First-principles data

We ran DFT (r2SCAN) on tetragonal CaRuGe (calcium ruthenium germanide) [P4/nmm] and found that its L* is 72, its redness (a*) is 2, its b* (CIELAB color) is 6 and its chroma in the CIE L*a*b* colour space is 6.
When tetragonal CaRh4Sn6 intermetallic [I-42m] is calculated with DFT (r2SCAN), the resistivity–mean free path product along the worst axis is 56.3 ×10⁻¹⁶ Ω m².
When tetragonal SrCa4Zn5 intermetallic [P4/mmm] is calculated with DFT (r2SCAN), the ħω_p is 5.41 eV, the root-mean-square Fermi velocity is 6.82 ×10⁵ m/s, the resistivity–mean free path product (ρλ) is 12.4 ×10⁻¹⁶ Ω m², the ω_p,min is 4.79 eV, the max. plasma freq. is 5.69 eV and the ρλ along the most favorable axis is 11.2 ×10⁻¹⁶ Ω m².
We ran r2SCAN+rVV10 on monoclinic Tl3Ca2US6 (thallium calcium uranium sulfide) [C2/m] and found that its V_zz at the Ca nucleus is 0.93 ×10²¹ V/m², its electric field gradient asymmetry η at the calcium nucleus is 0.41, its magnitude of e²qQ/h at the Ca site is 0.920 MHz and its highest nuclear quadrupole resonance frequency of calcium is 0.194 MHz.